Task: estimate the r²SCAN result for FeNi7B4 in Cmm2.
Answer: compression modulus 266 GPa

Task: estimate the DD-RSH-CAM result for Ta2O5 in C2/m.
Answer: computed band gap Eg 6.25 eV
Experimentally, Ta2O5 (phase not stated) has a band gap of 3.9 eV.

Q: What does GGA-PBEsol give for CrV2WN4 in P3m1 (P3m1 order with 14% unlike pairs)?
A: The atomic volume is 8.7 Å3/atom.

Q: What does r²SCAN give for Pt3RhSr2Si4 in P-4m2?
A: The compression modulus is 123 GPa.

Task: estimate the HSE result for HgAlNO in Pmma.
Answer: formation energy -1.11 eV per atom

Task: estimate the PET-MAD-S 1.6 (machine-learned potential) result for Sn2PbSrO6 in I-42m ((100) plane strained biaxially by +3%, remaining dimensions unchanged).
Answer: ΔE vs. the undeformed cell 26.28 meV/atom and direction-averaged in-plane stress σip (positive for tension) 9.758 GPa

Task: estimate the MS0 result for MgHg2Zn2Se5 in R3m (on the lattice of CdHg2Zn2Se5).
Answer: computed band gap Eg 0.20 eV

Task: estimate the GGA-PBEsol result for Si3Ge6C in R3m.
Answer: atomic volume 19.7 Å3/atom

Q: What does rVV10 give for MoPtSe4 in C2/m?
A: The atomic volume is 22.2 Å3/atom.

Task: estimate the TM result for Al5NbTi2 in I4/mmm.
Answer: average DOS within approximately ±0.2 eV of the Fermi level 0.620 states/eV per atom

Q: What does GGA-PBEsol give for AsSeF in P63mc?
A: The formation energy is -0.90 eV per atom.

Q: What does MS-B86bl give for CuMgBa6 in I4/mmm (remark: doubtful: it includes the strain energy of another functional's geometry)?
A: The formation energy is 0.06 eV per atom.

Q: What does LAK give for Cr3Fe2Se8 in R3m?
A: The net magnetization is 0.62 μB per atom.

Task: estimate the r²SCAN result for Zn5CdSSe5 in P3m1.
Answer: atomic volume 23.2 Å3/atom

Task: estimate the r²SCAN result for TiNiO3 in R-3 (62% unlike-species pairs, R-3 ordering) (remark: not the ground state).
Answer: net magnetization 0.40 μB per atom

Task: estimate the GGA-PBEsol result for Hg4MgS2Se3 in R3m ((0001) plane strained biaxially by -0.75%).
Answer: ΔE vs. the undeformed cell 0.868 meV/atom and direction-averaged in-plane stress σip (positive for tension) -0.661 GPa